Simulation summary

- TaIrNi4 (F-43m): DFT-PBEsol volume 11.8 Å³ per atom
- CoSe2 (P-3m1), sheet, 3 layers: PBEsol+DMFT computed electronic band gap 0.00 eV [experimental value: bulk CoSe2 (phase not stated): band gap 0 eV (a metal, no gap)]
- Fe-Co-Ni compound FeCo$_{6}$Ni$_{2}$, (001) slab, ≈10-Å-thick layer with the outermost Co substituted by Mn, indices in the ordered crystal's lattice basis: DFT-PBEsol magnetic moment 1.89 μ_B/atom
- MnNi5, (10-10) film, about 7 Å thick ({11-20} on the underlying hexagonal axes): MS-B86bl magnetic moment 1.20 μ_B/atom
- rhombohedral SrB$_{2}$PtO$_{6}$ (R-3), substitutional germanium on the boron site, 1 of 8 replaced: hybrid DFT (HSE06) computed largest gap near E$_{F}$ 1.914 eV, computed energy gap between occupied and unoccupied states 1.473 eV, net magnetic moment of the simulation cell (spin only) 1 Bohr magnetons, largest local spin magnetic moment μ$_{spin}$ 0.643 Bohr magnetons
- CuSbS2 (P-1), neutral S vacancy (4-fold site), 32-atom cell, from the pure elements: DFT (LDA) (remark: doubtful: it includes the strain energy of another functional's geometry) energy of formation 1.40 eV
- monoclinic lanthanum gold oxide (LaAuO$_{3}$) (P2$_{1}$/m), neutral copper interstitial, 30-site supercell, all Δμ = 0 relative to the elemental phases: DFT (r2SCAN) energy of formation 1.89 eV
- rubidium nickel oxide (Rb$_{3}$NiO$_{2}$), (100) slab, ~9 Å thick: optB88-vdW E$_{vac}$ − E$_{F}$ 1.09 eV
- cubic Fe-Sn compound Fe$_{3}$Sn$_{7}$ (Im-3m), neutral missing iron atom, 40 atoms per supercell: DFT (LDA) computed energy gap between occupied and unoccupied states 0.000 eV
- TaNbW2 (F-43m): DFT (r2SCAN) length of lattice vector a 6.447 Å
- Ba-Sr-Zn compound Ba$_{2}$Sr$_{2}$Zn, (001) slab, ≈13-Å-thick layer with the outermost Sr substituted by Ca, indices in the ordered crystal's lattice basis: hybrid DFT (HSE06) E$_{vac}$ − E$_{F}$ 2.74 eV
- tetragonal copper chromium sulfide (Cu$_{2}$CrS$_{4}$) (I-42m), two-dimensional crystal, 1-layer slab: PBEsol+DMFT largest lasting magnetic moment of any d shell in the paramagnetic regime 0.063 Bohr magnetons, instantaneous d-shell moment (maximum over sites) 1.844 Bohr magnetons
- trigonal Sn$_{3}$TaSSe$_{7}$ (P3m1), substitutional niobium on the tantalum site, 1 of 4 replaced: r²SCAN+D3(BJ) substitution energy E$_{sub}$ -0.19 eV
- tetragonal SnCd$_{2}$GeAs$_{4}$ (I-4), neutral missing cadmium atom (site 2 of 2), 32-site supercell, all Δμ = 0 relative to the elemental phases: PET-OMat-S (machine-learned potential) energy of formation 1.67 eV
- scrutinyite (lead dioxide), substitutional iron on the lead site, 6.25% Fe-doped: r²SCAN+rVV10 (remark: doubtful: the moment doesn't fit the electron count, so bands are partly filled on this k-mesh) computed energy gap between occupied and unoccupied states 0.000 eV
- tetragonal W-Pd compound WPd$_{4}$ (I4/m), (001) surface plane, 9.6 Å thick film: DFT (LDA) E$_{vac}$ − E$_{F}$ 5.30 eV
- monoclinic barium gold silver phosphide (Ba$_{8}$Au$_{2}$AgP) (P2/m): TM density of states within about 0.4 eV of the Fermi energy 0.929 states/eV per atom
- tetragonal Rh-Ga compound RhGa$_{4}$ (P-42$_{1}$c), (001) surface plane, 9.7 Å thick film: hybrid DFT (HSE06) (remark: doubtful) density of states within about 0.2 eV of the Fermi energy 0.193 states/eV per atom
- rhombohedral Ga$_{7}$P$_{2}$AsSb$_{4}$ (R3m): hybrid DFT (HSE06) computed energy gap between occupied and unoccupied states 0.039 eV
- cobalt gallium germanide (CoGaGe), (110) slab, thickness: approx. 10 Å, indexing: ordered cell: DFT (LDA) E$_{vac}$ − E$_{F}$ 4.93 eV
- orthorhombic HgZn$_{3}$Se$_{2}$Te$_{2}$ (Amm2): DFT-PBEsol bulk modulus K 53 GPa
- Ag2SiTe3 (P21/c), (010) surface, 7.3 Å film: PET-OMAD-S (machine-learned potential) surface energy γ 0.22 J m⁻²
- NpH2 (Fm-3m), (111) surface, 5.9 Å film: rVV10 (remark: not the ground state) density of states within about 0.2 eV of the Fermi energy 0.877 states/eV per atom, spin polarization around the Fermi energy 88.20 %, largest local spin magnetic moment μ$_{spin}$ 3.010 Bohr magnetons
- monoclinic BiCdS$_{2}$Cl (C2/m): DFT-PBEsol (remark: without LO-TO splitting) highest optical phonon frequency at Γ 317 cm-1